First-principles data

formula & symmetry & system & method & net magnetic moment μ [μB/atom] \\
\hline
Ni$_2$PtRu (100) & #119 & 3.6 Å film & HISS & 1.23 \\